Computed values

NaMgAgC4 [R3m] / r2SCAN / E$_{form}$: 0.43 eV per atom
NaWF$_4$ [No. 15] / r2SCAN / calculated energy band gap: 1.59 eV
TcBr$_4$ [No. 10] / r2SCAN+rVV10 / total magnetic moment per atom: 0.00 μB per atom
LuRe2CP [Cmcm] / r2SCAN / density: 13.29 g/cm^3 / decomposition energy (negative if stable): 244 meV/atom / cohesive energy E$_c$: 6.61 eV per atom / DOS at E$_F$: 0.53 per eV per atom
CrO$_2$ [No. 92] / r2SCAN+U (remark: the magnetic order is undecided) / max. atomic moment: 1.65 μ_B / magnetization: 0.51 T / abs(P(E$_F$)): 100 % / energy advantage of parallel spin alignment over the best alternative arrangement: 1 meV per magnetic atom; vs expt.: CrO2 (tetragonal, P42/mnm): saturation magnetisation = 0.616 T (powder, acicular recording particles)
LaYMn2O6 [R3], start: HSE06 / spin-polarised G₀W₀@HSE06 / separation between the conduction band edge and the lowest unoccupied d level in G₀W₀ starting from HSE06: 0.00 eV
AcP [No. 225] / a fit to the RPA's screening (on r2SCAN's bands) / screening wavenumber: 1.27 Å⁻¹
Sr$_3$Zn$_2$Ga$_4$ [No. 189] / r2SCAN / average volume per atom: 25.2 Å^3/atom
Li3Mg2ZnN3 [Imm2] / HSE06 / calculated smallest valence-to-conduction band separation at the same k-point: 3.01 eV
Gd$_2$YH$_4$ [No. 139] / r2SCAN / average volume per atom: 15.3 Å^3/atom
CaCu$_4$P$_2$ [No. 166] / r2SCAN / average volume per atom: 14.7 Å^3/atom
TlFe$_2$O$_4$ [No. 227] / r2SCAN+U / max. atomic moment: 3.98 μ_B / magnetization: 1.20 T / abs(P(E$_F$)): 83 % / energy advantage of parallel spin alignment over the best alternative arrangement: 13 meV per magnetic atom
TaV2C2 [P63/mmc], no spin / r2SCAN / modulus of rigidity (G): 133 GPa / E: 340 GPa
chalcopyrite AgInTe$_2$ / r2SCAN+rVV10 / total magnetic moment per atom: 0.00 μB per atom
TiFeAs [No. 129], spin-paired calculation / r2SCAN / average volume per atom: 13.7 Å^3/atom
FeBe2Si2 [C2/m] / r2SCAN / density: 3.99 g/cm^3 / decomposition energy (negative if stable): 375 meV/atom / cohesive energy E$_c$: 4.13 eV per atom / DOS at E$_F$: 0.40 per eV per atom
ThOsCl [No. 129] / r2SCAN+rVV10 / total magnetic moment per atom: 0.00 μB per atom
La2CoMnO6 [P21/c] / PBE / E$_{form}$: -2.45 eV per atom
Al(SeO3)Br·6H2O [R3] / r2SCAN+rVV10 / total magnetic moment per atom: 0.00 μB per atom
CaIr$_3$GaGe [No. 187] / r2SCAN / total magnetic moment per atom: 0.00 μB per atom
Co$_2$GeSi$_2$ [No. 164] / r2SCAN / average volume per atom: 12.2 Å^3/atom
SrEuOs4P4 [P4/mmm] / r2SCAN / max. atomic moment: 6.79 μ_B / magnetization: 0.44 T / abs(P(E$_F$)): 14 % / energy advantage of parallel spin alignment over the best alternative arrangement: 2 meV per magnetic atom
LuCoAl [No. 166], spin-paired calculation / r2SCAN / E$_{form}$: -0.33 eV per atom
FeScSbO$_6$ [No. 149] / PBE / decomposition energy (negative if stable): -34 meV/atom